PBEsol gives polar o-ZrO2 co-doped on the cation sublattice with Ga (3.12%) and V (3.12%) (stress-free, one quasi-random Zr30GaVO64 cell, single domain, axis 1 the long one and 3 along the polarization as counted from fluorite) (remark: not checked against measurements) a piezoelectric constant e33 of -1.75 C/m², a piezoelectric constant e31 of -2.39 C/m², a piezoelectric constant e32 of -2.11 C/m², a piezoelectric constant e15 of -0.42 C/m² and a piezoelectric constant e24 of 0.87 C/m².

r²SCAN+rVV10 predicts that polar o-HfO2 co-doped on the cation sublattice with Sc (6.25%) and Mo (3.12%) (stress-free, one quasi-random Hf29Sc2MoO64 cell, single domain, axis 1 the long one and 3 along the polarization as counted from fluorite) (remark: not checked against measurements) has a piezoelectric constant e33 of -1.49 C/m², a piezoelectric constant e31 of -1.98 C/m², a piezoelectric constant e32 of -1.63 C/m², a piezoelectric constant e15 of -0.30 C/m² and a piezoelectric constant e24 of 0.66 C/m².

r²SCAN gives polar orthorhombic (Pca21) HfO2 with La on 12.5% of the cation sites and compensating vacancies on 3.12% of the O sites, with the dopants filling adjacent cation planes in turn, normal to the polar phase's a axis (stress-free, Hf28La4O62 cell, single domain, axis 1 the long one and 3 along the polarization as counted from fluorite) (remark: not checked against measurements) a piezoelectric constant e33 of -0.67 C/m², a piezoelectric constant e31 of -0.90 C/m², a piezoelectric constant e32 of -0.80 C/m², a piezoelectric constant e15 of -0.03 C/m² and a piezoelectric constant e24 of 0.77 C/m².

LDA gives polar o-Hf0.5Zr0.5O2 co-doped on the cation sublattice with Sr (6.25%) and Nb (12.5%) (stress-free, one quasi-random Hf13Zr13Nb4Sr2O64 cell, single domain, axis 1 the long one and 3 along the polarization as counted from fluorite) (remark: not checked against measurements) a piezoelectric constant e33 of -1.27 C/m², a piezoelectric constant e31 of -1.42 C/m², a piezoelectric constant e32 of -1.88 C/m², a piezoelectric constant e15 of -0.04 C/m² and a piezoelectric constant e24 of 1.04 C/m².